Computed values

harmonic transition-state theory on rev-vdW-DF2 predicts that the reaction Ru(chd)(CO)3* → Ru(cyclo[CH2CHCHCHCHCH])(CO)3* + H* on Ru(10-15) precovered with 1.2 chd per nm² (1.69 nm² cell, chd: 1,3-cyclohexadiene) (remark: this method missed its lab check on clean surfaces' barriers; no saddle, as the path falls straight to the products; may be too fast, as any rise to the separated fragments isn't counted) has a base-10 logarithm of the reaction probability per incident gas molecule at 300 °C, if not blocked by the layer of 0.0.
harmonic transition-state theory on optB88-vdW//rev-vdW-DF2 gives MoF₆* dissociation to MoF₅* + F* on F/Mo(321) with an initial coverage of 10.8 F atoms/nm² (1.11 nm² cell) (remark: the same calculation in rev-vdW-DF2 missed its lab check on clean surfaces' barriers; any barrier to entering the layer is left out; may be too fast, as any rise to the separated fragments isn't counted) a base-10 logarithm of the reaction probability per incident gas molecule at 300 °C, if not blocked by the layer of 0.0.